Compound & Space group & Theory & net spin moment [μ_B/atom] \\
\hline
CdNaI$_{3}$ & No. 69 & HSE06 & 0.00 \\
TiGeSe$_{3}$ & No. 62 & r2SCAN+D4 & 0.00 \\
Fe$_{2}$YO$_{4}$ & No. 166 & r2SCAN+rVV10 & 0.00 \\
KBH4S4 & Cc & r2SCAN & 0.00 \\